We ran r²SCAN on orthorhombic Cd3Se2Te (100) (space group Imm2) (film 13.2 angstroms in thickness) and found that its electron affinity (EA) is 4.2 eV.